DFT results

When a (10-12) twin in MoP (WC prototype) is calculated with r²SCAN (remark: not checked against measurements), the grain boundary energy is 1.360 J/m² and the excess volume per area is 0.08 Å.